Simulation summary

formula, symmetry, case, functional, result
cubic KPtAs, P2_13, -, DFT-r2SCAN, shear elastic modulus 20 GPa; elastic modulus 53 GPa
cubic La3Au3Sb4, I-43d, neutral Au vacancy, r²SCAN+rVV10, M_tot(with vacancy) − M_tot(pristine) 0.00 μ_B
monoclinic Bi4Ge5IrO18, Pm, -, DFT-r2SCAN, formation energy from the elements -1.44 eV/atom
anti-bixbyite Ca3N2, -, -, r²SCAN+rVV10, net spin moment 0.00 Bohr magnetons per atom
orthorhombic HfZr2Rh3(201) surface, Cmcm, -, r²SCAN+rVV10, electron work function 4.05 eV
cubic CuZnSb, F-43m, -, DFT-r2SCAN, net spin moment 0.00 Bohr magnetons per atom
orthorhombic GdO(NO3), Cmme, -, r²SCAN+rVV10, "maximum magnetic moment on an individual atom 6.85 μ_B; magnetisation μ_0M 0.00 T; lowest energy among non-FM spin configurations, referenced to FM -5 meV per magnetic atom"
trigonal Mn5Ge(0001) surface, P-3m1, slab: large, the study of adsorption in BEEF-vdW (on RPBE's structures), BEEF-vdW ensemble uncertainty in the H adsorption energy 0.09 eV; Bayesian error estimate for the CH3 adsorption energy (BEEF-vdW) 0.11 eV; BEEF-vdW ensemble uncertainty in the adsorption energy difference between H and CH3 0.10 eV
triclinic La8Sc7SbO24, P-1, -, DFT-HSE06, net spin moment 0.00 Bohr magnetons per atom
tetragonal Cu3NbO4, I-42m, -, DFT-r2SCAN, formation energy from the elements -1.35 eV/atom
cubic MoF6, -, start: r²SCAN, GW (G0W0 from r²SCAN), calculated electronic band gap 8.85 eV
monoclinic Sr4LaO(BO3)3, Cm, -, r²SCAN+rVV10, calculated electronic band gap 4.57 eV
orthorhombic Ba7PbCu24O32, Fmmm, -, r²SCAN+U, formation energy from the elements -1.29 eV/atom
YCu4Al8, I4/mmm, -, DFT-r2SCAN, formation energy from the elements -0.34 eV/atom
Ir2Zn2B, Cmcm, (010) surface, DFT-r2SCAN, electron work function 3.74 eV
Hf6PtAl2, P-62m, (11-21) surface, the study of adsorption in HSE06+D4 (starting from r²SCAN's structures), HSE06-D4 adsorption energy of CO -3.89 eV